Computed values

Within r²SCAN, cesium thallium iodide (CsTl₂I₃) (P-3m1, trigonal) is found to have an average electron effective mass of 0.43 mₑ.